Computed values

Within r2SCAN+U+rVV10, Cl5KMnSn [C2/c] is found to have a mean atomic volume of 30.1 Å³/atom.
Within r2SCAN, Sc5Ti [Cmmm] is found to have a mean atomic volume of 23.9 Å³/atom.